DFT results

rock-salt NiO(100)/TiO2(100) [P4_2/mnm] by r2SCAN+rVV10 => work of separation 1.13 J/m², shortest distance across 1.95 Å, interface dipole -1.52 eV